Computed values

W4S3O5, 2D slab; DFT (r2SCAN) (remark: doubtful); electron affinity χ: 3.95 eV
WSe2, 2D slab; DFT (PBEsol); electron affinity χ: 3.47 eV
Sn3S4Se2, 2D slab, +1% biaxial strain in its plane; DFT (PBEsol) (remark: doubtful); electron affinity χ: 5.17 eV
ordered GaTe0.5Se0.5, 2D slab, +2% uniaxial strain in its plane, at right angles to a shortest lattice vector, other dimensions held; DFT (r2SCAN) (remark: doubtful); electron affinity χ: 4.21 eV
PbCl2, 2D slab, on the lattice of PbBr2; optB88-vdW; electron affinity χ: 4.62 eV
ZnSnTe2, 2D slab, +1.5% biaxial strain in its plane; LAK (remark: doubtful); electron affinity χ: 4.59 eV
ordered MoS1.5Te0.5, 2D slab, -3% biaxial strain in its plane; HSE06@PBE; electron affinity χ: 3.51 eV
MoSe2, 2D slab, -1.2% uniaxial strain in its plane, at right angles to a shortest lattice vector; HSE03; electron affinity χ: 3.63 eV
GeSb2Se4, 2D slab; HSEsol (remark: doubtful); electron affinity χ: 5.61 eV
BiSbSe3, 2D slab, -1.2% biaxial strain in its plane; DFT (PBEsol); electron affinity χ: 5.02 eV
GeSe, 2D slab, +2% biaxial strain in its plane; DFT (PBEsol); electron affinity χ: 3.58 eV
SnSiS2Se2, 2D slab, +2.4% biaxial strain in its plane; DFT (PBEsol) (remark: doubtful); electron affinity χ: 5.74 eV
GaIn5S6, 2D slab; DFT (r2SCAN) (remark: doubtful); electron affinity χ: 4.38 eV
WCu2S2Se2, 2D slab, +0.8% biaxial strain in its plane; DFT (PBE) (remark: doubtful); electron affinity χ: 4.17 eV
AgBiPCl, sheet; rSCAN (remark: doubtful); electron affinity χ: 3.53 eV
HgCl2, sheet; DFT (r2SCAN); electron affinity χ: 4.94 eV
Sn2GeMgO4, 2D slab, +0.8% uniaxial strain along a shortest lattice vector; r2SCAN+rVV10 (remark: doubtful); electron affinity χ: 2.12 eV
Sb2Se2Te, sheet; DFT-LDA (remark: doubtful); electron affinity χ: 4.69 eV
PbI2, 2D slab; rSCAN; electron affinity χ: 3.70 eV
HfSSe, 2D slab, +0.8% uniaxial strain along a shortest lattice vector; DFT (PBE); electron affinity χ: 4.99 eV
ordered Hf0.5Zr0.5S2, 2D slab, +1.5% biaxial strain in its plane; DFT (PBEsol); electron affinity χ: 5.23 eV
WS2, 2D slab, +2.4% biaxial strain in its plane; DFT (PBE); electron affinity χ: 4.21 eV
BiSbTe3, 2D slab; HSE06@PBE; electron affinity χ: 4.25 eV
GeSb2Se2Te2, sheet; SCAN (remark: doubtful); electron affinity χ: 5.12 eV